At the DFT-r2SCAN level, He migration by the interstitial mechanism in TiSi in Pnma (at the highest saddle for diffusion in three dimensions, He next to 1 Ti and 1 Si) shows a Bader charge of He of -0.17 e and a Bader volume of He of 4.0 Å³.